Within DFT (r2SCAN), PdTi2S4 (C2/m) is found to have an energy of the highest-frequency phonon mode of 48 meV.
monoclinic AsP3 (Pm) (at a temperature of 300 K) was studied in r2SCAN+rVV10, where its lattice thermal conductivity (κl) along [100] equals 7.3 W/m-K, its b-axis lattice thermal conductivity equals 18 W/m-K and its c-axis phonon thermal conductivity kph equals 4.8 W/m-K.